DFT results

5-layer stack of MoS2 in AbA CaC BcB CaC AcA stacking, registry given bottom first, anions in caps; rev-vdW-DF2 with spin-orbit coupling (remark: not checked against measurements); conduction band minimum relative to the vacuum above (at 0.56 of the way from Γ to K) -4.623 eV; share of the conduction band minimum on layer 1 from the bottom 5 %; share of the conduction band minimum on layer 2 from the bottom 21 %; share of the conduction band minimum on layer 3 from the bottom 42 %; share of the conduction band minimum on layer 4 from the bottom 25 %; share of the conduction band minimum on layer 5 from the bottom 7 %
5-layer stack of WS2 in AbA BcB CbC BcB CaC stacking, registry given bottom first, anions in caps; rev-vdW-DF2 with spin-orbit coupling (remark: not checked against measurements); conduction band minimum relative to the vacuum above (at 0.53 of the way from Γ to K) -4.436 eV; share of the conduction band minimum on layer 1 from the bottom 23 %; share of the conduction band minimum on layer 2 from the bottom 32 %; share of the conduction band minimum on layer 3 from the bottom 17 %; share of the conduction band minimum on layer 4 from the bottom 22 %; share of the conduction band minimum on layer 5 from the bottom 6 %
a 5-layer stack of BN in Ab Ca Ab Bc Cb stacking, sites lettered from the bottom, anions in capitals; rev-vdW-DF2 with spin-orbit coupling (remark: not checked against measurements); conduction band minimum relative to the vacuum above (at M) -1.746 eV; share of the conduction band minimum on layer 1 from the bottom 1 %; share of the conduction band minimum on layer 2 from the bottom 6 %; share of the conduction band minimum on layer 3 from the bottom 20 %; share of the conduction band minimum on layer 4 from the bottom 47 %; share of the conduction band minimum on layer 5 from the bottom 27 %
a 5-layer stack of WSe2 in AbA BcB AbA BaB CbC stacking, sites lettered from the bottom, anions in capitals; rev-vdW-DF2 with spin-orbit coupling (remark: not checked against measurements); conduction band minimum relative to the vacuum above (at 0.56 of the way from Γ to K) -4.029 eV; share of the conduction band minimum on layer 1 from the bottom 13 %; share of the conduction band minimum on layer 2 from the bottom 26 %; share of the conduction band minimum on layer 3 from the bottom 42 %; share of the conduction band minimum on layer 4 from the bottom 14 %; share of the conduction band minimum on layer 5 from the bottom 4 %